First-principles data

Co11Pb5 (Pm-3m); DFT-HSE06; total magnetic moment per atom: 1.2 Bohr magnetons per atom
MnAlTe4 (P2/m); mBEEF; total magnetic moment per atom: 0.4 Bohr magnetons per atom
lambda-MnO2; N12-SX (remark: not the ground state); total magnetic moment per atom: 1.0 Bohr magnetons per atom
Ba3ZnNi2O6 (C2); DFT-HSE06; total magnetic moment per atom: 0.3 Bohr magnetons per atom
Mn2SnS6 (C2/m); HISS; total magnetic moment per atom: 0.7 Bohr magnetons per atom
ErSF (P4/nmm); DFT-PBEsol (remark: not the ground state); total magnetic moment per atom: 1.0 Bohr magnetons per atom
CoAg2Cu2 (I4/mmm); GAM; total magnetic moment per atom: 0.4 Bohr magnetons per atom
VSn3S3Se5 (Pm), two-dimensional (2D) nanosheet, 2 monolayers; HSE06+D3(BJ); total magnetic moment per atom: 0.1 Bohr magnetons per atom